{"formula": "InGaTe2", "sg": "P-6m2", "case": "Pb atom occupying a Ga lattice site (PbGa), 25% Pb-doped", "xc": "PBE+D3(BJ)", "average distance from the dopant site to its 4 nearest neighbors [Å]": 3.052, "volumetric strain based on volume per atom [%]": 0.639}
{"formula": "Ge3Si5", "sg": "Cm", "case": "Ga atom occupying a Si lattice site (GaSi) (site 3 of 5), 1 in every 20 substituted", "xc": "LDA", "remark": "doubtful", "average distance from the dopant site to its 4 nearest neighbors [Å]": 2.393}
{"formula": "SiO2", "sg": "C2", "case": "Ag atom occupying a Si lattice site (AgSi) (site 2 of 4), 25% Ag-doped", "xc": "PBE", "average distance from the dopant site to its 4 nearest neighbors [Å]": 1.987, "volumetric strain based on volume per atom [%]": -3.305}
{"formula": "TiSiO4", "sg": "F-43m", "case": "Sb atom occupying a Ti lattice site (SbTi), 1 in every 4 substituted", "xc": "PBEsol", "average distance from the dopant site to its 4 nearest neighbors [Å]": 1.975, "volumetric strain based on volume per atom [%]": -5.402}
{"formula": "CaZnO2", "sg": "P-4m2", "case": "Al substituting for Zn, 1 in 8", "xc": "PBEsol", "average distance from the dopant site to its 4 nearest neighbors [Å]": 1.811, "volumetric strain based on volume per atom [%]": 9.757}
{"formula": "Cd5ZnTe6", "sg": "P3m1", "case": "Sb atom occupying a Cd lattice site (SbCd) (site 4 of 5), 20% Sb-doped", "xc": "LDA", "average distance from the dopant site to its 4 nearest neighbors [Å]": 3.059, "volumetric strain based on volume per atom [%]": -0.375}
{"formula": "ZnCdGe2P4", "sg": "I-4", "case": "Au atom occupying a Cd lattice site (AuCd), 1 in every 4 substituted", "xc": "PBEsol", "remark": "doubtful", "average distance from the dopant site to its 4 nearest neighbors [Å]": 2.412}
{"formula": "SnSi7", "sg": "Cm", "case": "Ga atom occupying a Si lattice site (GaSi) (site 1 of 7), 14.3% Ga-doped", "xc": "PBEsol", "remark": "doubtful", "average distance from the dopant site to its 4 nearest neighbors [Å]": 2.485, "volumetric strain based on volume per atom [%]": 1.840}